According to r²SCAN, Ag5Al4 (Immm) has a density of states within about 0.2 eV of the Fermi level of 0.336 states/eV per atom.